Simulation summary

Task: estimate the HISS result for the (110) surface of Ta2VFe (Fm-3m) (10.8 Å film) (remark: doubtful: it includes the strain energy of another functional's geometry).
Answer: surface energy 2.9 J/m2

Q: What does HSE give for Bi on the Ti site in C54-TiSi2 (1-in-12 replacement)?
A: The substitution energy is 6.4 eV.

Q: What does r2SCAN+rVV10 give for an atomically thin sheet of AgCoCl3 (Cmc21) (2L) (remark: not the ground state)?
A: The largest spin moment on one atom is 2.565 μB.

Q: What does r²SCAN give for Hf on the Ti site (next to 6 Ge, 4 Si, 2 Ti and 2 W) in Ti3WGe4Si4 (P2) (1-in-6 replacement)?
A: The substitution energy is 0.2 eV.

Task: estimate the GGA-PBEsol result for BaWFeP2(100) (I-4m2) (slab thickness = 3.8 Å).
Answer: surface energy 1.5 J/m2

Task: estimate the r²SCAN result for a neutral vacancy on the Au sublattice (next to 7 Au, 3 In and 2 Pd) in PdAu4In (C2/m) (36-atom supercell).
Answer: mean outward shift of the defect site's first shell of neighbours -0.066 Å and largest shift of a host atom 0.202 Å

Q: What does r2SCAN+SOC give for a neutral Cu vacancy (site 1 of 3) in Ba2Cu4GeSb3 (P-4m2) (30-atom cell)?
A: The density of states within about 0.4 eV of the Fermi level is 0.381 states/eV per atom.

Task: estimate the r2SCAN+D3(BJ)-ATM result for NaO(110) (Cmce) (slab thickness = 6.4 Å).
Answer: ionization potential 3.4 eV

Task: estimate the PBEsol+DMFT result for NbPd3 (P63/mmc).
Answer: computed band gap 0.0 eV

Task: estimate the GGA-PBEsol result for SrCl4 (P-1).
Answer: hole mass (harmonic mean over directions) 2.524 m_e, shear modulus (Hill average) 4.39 GPa, Young's modulus (Hill average) 11.45 GPa, Poisson's ratio (Hill average) 0.305 and longitudinal speed of sound in a polycrystal 2.430 km/s

In the lab, undoped Sb2S3 (Pnma) shows a band gap of 1.62 eV.
Q: What does mBJ give for As substituting for Sb (site 1 of 2) in Sb2S3 (P21/c) (1 in 16)?
A: The computed widest gap near the Fermi level is 2.082 eV and the computed gap between filled and empty levels is 2.082 eV.

Task: estimate the r2SCAN+D3(BJ)-ATM result for Ta substituting for Hf in vacancy-ordered double perovskite Rb2HfCl6 (Fm-3m) (1 in 4).
Answer: substitution energy 3.5 eV

Q: What does r²SCAN give for a (100) film of WPd3 (about 9 Å thick ({0001} on the underlying hexagonal axes), with Pt for the outermost Pd)?
A: The work function is 5.3 eV.

Q: What does LDA give for W on the Ta site (site 2 of 2) in Ti3Ta2NbRu6 (P4mm) (1-in-4 replacement)?
A: The density of states within about 0.4 eV of the Fermi level is 0.853 states/eV per atom.

Q: What does r²SCAN give for a (010) film of Ti2Al (about 9 Å thick)?
A: The density of states within about 0.2 eV of the Fermi level is 1.125 states/eV per atom.

Q: What does r2SCAN+SOC give for Cr3Pd2(110) (I4/mmm) (slab thickness = 5.9 Å) (remark: doubtful: the cells may be in different spin or electronic states, so their differences needn't come from the stated change)?
A: The work function is 4.5 eV.

Task: estimate the HSE12s result for a neutral C vacancy (site 1 of 3) in Ge8Si5C3 (Cm) (48-atom cell).
Answer: density of states within about 0.4 eV of the Fermi level 0.136 states/eV per atom

Q: What does HISS give for the (11-20) surface of Zr3N2 (R3m) (9.6 Å film)?
A: The density of states within about 0.2 eV of the Fermi level is 0.400 states/eV per atom.

Q: What does HSE give for the neutral H interstitial in Mg5Sc6Al (Cmmm) (36-atom supercell)?
A: The density of states within about 0.4 eV of the Fermi level is 0.660 states/eV per atom.

Task: estimate the PBEsol+DMFT result for Ta3V2Ni (Cmmm).
Answer: largest lasting moment of a d shell in the paramagnet 0.347 μB, largest instantaneous moment of a d shell 1.838 μB and mass enhancement of the quasiparticles 1.236

Task: estimate the HSE12 result for TaGe (P213).
Answer: density of states within about 0.2 eV of the Fermi level 0.250 states/eV per atom

Task: estimate the HSE result for a neutral vacancy on the La sublattice in KLaGeS4 (P21) (28-atom host supercell, chemical potentials taken from the elemental phases) (remark: doubtful: it includes the strain energy of another functional's geometry).
Answer: formation energy 9.3 eV

Task: estimate the GGA-PBEsol result for Nb2PdSi2 (P4/mbm) (remark: without LO-TO splitting).
Answer: highest zone-center phonon 507 cm-1

Q: What does r2SCAN+rVV10 give for RhPt2Sn4 (C2/m)?
A: The computed band gap is 0.0 eV.